First-principles data

r²SCAN gives N at the coincidence interface of Ru(0001) with N-terminated TiN(111) (1.01 nm² of interface per solute atom, surface cell ratio 16:13, relative rotation 13.9°, residual TiN strain 0.3% / 0.3%) (remark: not checked against measurements; an idealized interface, with no sites tried inside the TiN) a ΔE_seg for the lowest-energy segregation site, bulk Ru interstitial reference (negative = attractive) of -0.66 eV.